First-principles data

With r²SCAN+rVV10, we obtain for the (110) surface of rutile magnesium difluoride (P42/mnm, no. 136) an IP of 9.3 eV.
Calculations on orthorhombic MoTcP2 (Pmm2, no. 25) with r²SCAN yield a G-modulus of 116 GPa and a modulus of elasticity of 299 GPa.
With r²SCAN, we obtain for trigonal Fe2TaAl (P3m1, no. 156) a bulk modulus B0 of 178 GPa.
Calculations on LiSiBO4 (Pc) with evGW0 from r²SCAN yield a minimum direct band gap (evGW0) of 10.55 eV.